Computed values

We ran time-dependent LDA on SrSi<sub>4</sub>O<sub>9</sub> in P-6c2 and found that its position of the main maximum of −Im(1/ε) in TD-DFT is 27.3 eV.
We ran r2SCAN on cubic BaSnO3 in Pm-3m and found that its ρ is 7.16 g/cc, its decomposition energy (negative if stable) is -36 meV atom⁻¹ and its cohesive energy is 5.23 eV per atom. In the lab, it shows a density of 7.24 g/cm³.
We ran r²SCAN+rVV10 on thallium lead triiodide(001) in Cmcm and found that its surface energy σ is 0.22 J/m^2.
When Zr<sub>3</sub>Sc in Pm-3m is calculated with PBE, the heat of formation is 0.03 eV per atom.